Simulation summary

With optB88-vdW on rev-vdW-DF2 geometries, we obtain for an ordered monolayer of the alkyne C14H26 (R-C≡CH → RCC* + ½ H2, R = dodecyl) on pristine Pt(111) (5 molecules/nm², 1 per cell) (remark: this kind of calculation missed its lab check; such changes were mostly too negative; noisy by about 0.05 eV) a ΔΦ of -2.26 eV. With BEEF-vdW on rev-vdW-DF2 geometries, we obtain for an ordered monolayer of the carboxylic acid C12H25NO2 (R-COOH → RCOO* + ½ H2, R = 11-aminoundecyl) on pristine Rh(111) (4.02 molecules/nm², 1 per cell) (remark: this kind of calculation missed its lab check; such changes were mostly too negative) a ΔΦ of -1.07 eV. Calculations on an ordered monolayer of the phosphonic acid C6H7O3P (R-PO(OH)2 → RPO3H* + ½ H2, R = phenyl) on pristine Al(111) (3.63 molecules/nm², 1 per cell) with rev-vdW-DF2 (remark: this kind of calculation missed its lab check; such changes were mostly too negative; a thicker slab binds a little more weakly) yield a ΔΦ of -1.77 eV. Calculations on an ordered monolayer of the sulfonic acid C12H26O3S (R-SO3H → RSO3* + H*, R = dodecyl, H* on a surface anion) on bare rutile TiO2(110) (2.61 molecules/nm², 1 per cell) with r2SCAN+rVV10 on rev-vdW-DF2 geometries (remark: this kind of calculation missed its lab check; sensitive to the slab's thickness; such changes were mostly too negative) yield a work function change upon coating (vacuum level shift, no band bending) of -0.68 eV. Calculations on an ordered monolayer of the phosphonic acid C11H25O3P (R-PO(OH)2 → RPO3H* + H*, R = undecyl, H* on a surface anion) on pristine AlN(10-10) (4.32 molecules/nm², 2 per cell) with r2SCAN+rVV10 on rev-vdW-DF2 geometries (remark: this kind of calculation missed its lab check; such changes were mostly too negative; protons moved, so the layer isn't quite the equation's product; the molecules pull a cation off the surface, and may etch it) yield a work function change upon coating (vacuum level shift, no band bending) of -0.62 eV.